Computed values

formula	system	method	remark	result
amorphous InGaZnO$_{4}$ with a surface OH density of 6.9 nm⁻²	reaction O-H* + AlMe2(OiPr) → O-AlMe(OiPr)* + CH4 (first ligand exchange), calculated in a cell of 1.16 square nanometers	rev-vdW-DF2//r2SCAN+rVV10	not checked against measurements; one patch of a glass that a learned potential made	reaction energy (from the separated reactants to the separated products) -3.52 eV; reaction energy (from the separated reactants to the adsorbed products, before desorption) -3.65 eV; desorption energy of the gaseous product 0.14 eV
hydroxylated monoclinic ZrO$_{2}$($\bar{1}$11) facet bearing 4.5 bridging OH groups per square nanometer	reaction O-H* + Ru(PhEt)(Et-chd) → O-Ru(Et-chd)(PhEt·H)* (Ru(PhEt)(Et-chd) = (1-ethyl-1,4-cyclohexadiene)(ethylbenzene)ruthenium), cell footprint 1.33 nm²	rev-vdW-DF2//r2SCAN+rVV10	not checked against measurements	reaction energy (from the separated reactants to the adsorbed products) 0.26 eV
the reaction NH3* → NH2* + H* on Rh(111) precovered with 1.9 acac per nm²	1.57 nm² cell, acac: acetylacetonate	optB88-vdW//rev-vdW-DF2	not checked against measurements	reaction energy (each species adsorbed separately) 0.39 eV
reaction Me-amd* + O* → CH3NC(CH3)NCH2* + OH* on Ni(111)	Me-amd: N,N'-dimethylacetamidinate	r2SCAN+rVV10//rev-vdW-DF2	not checked against measurements	reaction energy (each species adsorbed separately) -0.07 eV
bare molybdenum(110)	reaction [C5H14NSi]* + Mo(NMe2)4 → NMe2* + [C5H14NSi]Mo(NMe2)3* (Mo(NMe2)4 = tetrakis(dimethylamido)molybdenum) at a full inhibitor layer of (dimethylamino)trimethylsilane (bound by SiMe3(NMe2) → SiC5H14N* + ½ H2; 2.0 per nm²), cell footprint 1.54 nm²	optB88-vdW//r2SCAN+rVV10	not checked against measurements	reaction energy (from the separated reactants to the adsorbed products) 0.27 eV
OH-terminated α-cristobalite SiO$_{2}$(101), 4.9 single SiOH/nm²	reaction O-Zr(NMe2)3* → O-ZrH(NMe2)2* + MeN=CH2 (β-hydride elimination; following O-H* + Zr(NMe2)4 → O-Zr(NMe2)3* + HNMe2; the grafted Zr is bonded to one O and one OH of the surface), cell cross-section 1.63 nm² parallel to the surface	rev-vdW-DF2//r2SCAN+rVV10	not checked against measurements	reaction energy (to the separated products) 2.27 eV; reaction energy (to the separated products, at the best site found) 2.19 eV; reaction energy (to the adsorbed products, before desorption) 1.33 eV; desorption energy of the gaseous product 0.93 eV
surface reaction Ir(C$_{2}$H$_{5}$)Cl$_{2}$_ads → Ir(C$_{2}$H$_{4}$)Cl$_{2}$_ads + H_ads on single-crystal Ir(111)	-	r2SCAN+rVV10//rev-vdW-DF2	this method puts whole depositions too far uphill	reaction energy (each species adsorbed separately) -0.39 eV
the reaction Ta(NH2)I2* → TaI2* + NH2* on N-terminated ε-TaN(10-11)	-	optB88-vdW//rev-vdW-DF2	this method puts whole depositions too far uphill	reaction energy (each species adsorbed separately) -0.33 eV